Calculated properties

crystal, space group, case, method, remark, result
TiN, Fm-3m, "Ir migration by the vacancy mechanism, on Ti's site, paired with a vacancy of Ti", RPBE on r²SCAN geometries, not checked against measurements; activation energies built on it missed their lab check, "migration energy for three-dimensional diffusion 3.44 eV; highest transition-state energy among the impurity hops, referenced to the ground-state impurity–vacancy complex 1.57 eV"
cubic ZrN (zirconium nitride), "Fm-3m, #225", interstitial Pd diffusion, RPBE on r²SCAN geometries, not checked against measurements, "migration energy for three-dimensional diffusion 0.71 eV; formation energy of the highest transition state for Pd migration, referenced to bulk Pd 8.59 eV; E_int − E_min, with E_int for the true interstitial and E_min for the lowest-energy form, on a host site 0.62 eV; diffusion barrier between interstitial sites, excluding paths that rest on a host atom's site 0.13 eV"
cubic NbC (niobium carbide), "Fm-3m, #225", "Mg diffusion via vacancies, substitutional on the Nb site, paired with V_Nb", RPBE on r²SCAN geometries, not checked against measurements; the ideal crystal is unstable in this method; activation energies built on it missed their lab check, "migration energy for three-dimensional diffusion 4.83 eV; highest transition-state energy among the impurity hops, referenced to the ground-state impurity–vacancy complex 2.63 eV"
WC, P-6m2, "Pd migration by the vacancy mechanism, on C's site, paired with a vacancy of C", RPBE on r²SCAN geometries, not checked against measurements; an upper bound; activation energies built on it missed their lab check, "migration barrier within the (001) plane 3.50 eV; Em (3D), upper bound 4.75 eV; highest transition-state energy among the impurity hops, referenced to the ground-state impurity–vacancy complex 1.33 eV"
hexagonal V2AlC (vanadium aluminum carbide), "P6_3/mmc, #194", "Mo diffusion via vacancies, substitutional on the Al site, paired with V_Al", PBEsol on r²SCAN geometries, not checked against measurements; activation energies built on it missed their lab check, "migration barrier within the (001) plane 1.21 eV; highest transition-state energy among the impurity hops, referenced to the ground-state impurity–vacancy complex 1.21 eV"
hexagonal La2O3, P-3m1, "Ca migration by the vacancy mechanism, path: the lowest for long-range travel within one plane, on La's site, paired with a vacancy of La, charge -4", HSE06, the pair may not be bound; not checked against measurements, migration energy ΔEm 1.69 eV
hexagonal HfB2 (hafnium diboride), "P6/mmm, #191", interstitial Ni diffusion, PBEsol on r²SCAN geometries, not checked against measurements, "migration barrier within the (001) plane 1.74 eV; migration energy for three-dimensional diffusion 2.25 eV; E_int − E_min, with E_int for the true interstitial and E_min for the lowest-energy form, on a host site 1.65 eV; diffusion barrier between interstitial sites, excluding paths that rest on a host atom's site 0.09 eV"
Nb4N3, I4/mmm, "Au migration by the vacancy mechanism, on Nb's site, paired with a vacancy of Nb", optB86b-vdW on r²SCAN geometries, not checked against measurements; a lower resting form in this method isn't counted; activation energies built on it missed their lab check, "migration barrier within the (001) plane 3.78 eV; Em (3D), upper bound 4.67 eV; highest transition-state energy among the impurity hops, referenced to the ground-state impurity–vacancy complex 2.05 eV"
diffusion of the pair of substitutional S and a vacancy on Cu sites along the coincidence interface of Al-terminated θ-CuAl2(001) with TiN(001), -, "domain-matched at 1:4 surface unit cells, 0° twist, TiN carrying strains of 0.3% and 0.3%", PBEsol, the same calculation in r2SCAN missed its lab check; an idealized interface; a path might leave an antisite behind; a lower path may exist, migration energy barrier in the [010] direction 1.80 eV; migration energy barrier in the [-100] direction 1.80 eV
trigonal W2C (ditungsten carbide), "P-31m, #162", "Cr diffusion via vacancies, substitutional on the W site, paired with V_W", PBEsol on r²SCAN geometries, not checked against measurements; activation energies built on it missed their lab check, "diffusion barrier along [001] 2.51 eV; Em (3D), upper bound 2.61 eV; highest transition-state energy among the impurity hops, referenced to the ground-state impurity–vacancy complex 2.22 eV"
hexagonal NbB2 (niobium diboride), "P6/mmm, #191", interstitial Ag diffusion, RPBE on r²SCAN geometries, not checked against measurements, "migration barrier within the (001) plane 3.82 eV; Em (3D), upper bound 3.85 eV; formation energy of the highest transition state for Ag migration, referenced to bulk Ag 13.11 eV; E_int − E_min, with E_int for the true interstitial and E_min for the lowest-energy form, on a host site 3.71 eV; diffusion barrier between interstitial sites, excluding paths that rest on a host atom's site 0.10 eV"
migration of the complex of substitutional Zn and a vacancy on Ni sites along the Σ3 (112) symmetric tilt grain boundary about [1-10] in CsCl-structured NiAl, -, -, PBEsol, not checked against measurements; a path might leave an antisite behind; a lower path may exist, "migration energy barrier in the [1-10] direction 2.34 eV; migration energy barrier in the [11-1] direction 2.96 eV; excess migration barrier over bulk for the easiest direction -0.34 eV; migration barrier in the easiest direction minus the bulk's, plus the segregation energy -0.81 eV"